Calculated properties

Crystal, Case, Theory, Remark, Result
the reaction NiCl2* + SiCl3* → NiCl* + SiCl4* on Ni/Si-terminated NiSi(111), -, rev-vdW-DF2, further bonds break past the saddle, "breaking Ni-Cl bond distance at the TS 2.42 Å; chlorine-silicon distance in the activated complex (bond being formed) 2.51 Å; absolute value of the transition-state imaginary frequency, frozen slab 149 cm-1; net adsorbate charge at the transition state from Bader analysis -1.59 e; zero-point energy contribution to the forward activation barrier -0.02 eV"
*NiCl2 + *SiH3 → *NiCl + *SiH3Cl on Si-terminated NiSi2(111), -, rev-vdW-DF2, "the saddle is only one stage's, and another may be higher; DFT didn't follow the whole path", "breaking Ni-Cl bond distance at the TS 2.23 Å; chlorine-silicon distance in the activated complex (bond being formed) 2.42 Å; absolute value of the transition-state imaginary frequency, frozen slab 162 cm-1; net adsorbate charge at the transition state from Bader analysis -0.71 e; zero-point energy contribution to the forward activation barrier 0.01 eV"
the reaction Ni(tmeda)Cl2* + SiH3* → Ni(tmeda)Cl* + SiH3Cl* on Ni-terminated δ-Ni2Si(100) (axes b < a < c), tmeda: tetramethylethylenediamine, rev-vdW-DF2, -, "breaking Ni-Cl bond distance at the TS 2.38 Å; chlorine-silicon distance in the activated complex (bond being formed) 2.78 Å; absolute value of the transition-state imaginary frequency, frozen slab 63 cm-1; net adsorbate charge at the transition state from Bader analysis -0.10 e; zero-point energy contribution to the forward activation barrier -0.08 eV"
reaction NiCl* → Ni* + Cl* on Al/Ni-terminated NiAl(110) precovered with 7.5 Al(CH3) per nm², 0.94 nm² cell, rev-vdW-DF2, "the barrier may be too high, as the path starts above the reactants' lowest state; the layer rearranges into a higher form than its reference, and a lower one may exist; a reactant or product has no intact minimum", "breaking Ni-Cl bond distance at the TS 3.26 Å; absolute value of the transition-state imaginary frequency, frozen slab 43 cm-1; net adsorbate charge at the transition state from Bader analysis -2.15 e; zero-point energy contribution to the forward activation barrier -0.01 eV"